Calculated properties

We ran LDA on ordered Ta0.25Nb0.75P in C2 (remark: doubtful: it includes the strain energy of another functional's geometry) and found that its energy of mixing from NbP and TaP in the I41md structure is -1.225 meV/atom.